interstitial O at the Σ11 (113)[1-10] STGB in CaF2-type NiSi2, A = 0.72 nm² per solute by RPBE (remark: not checked against measurements) => E_seg at the most stable site, relative to a bulk NiSi2 interstitial site (negative = bound) -1.59 eV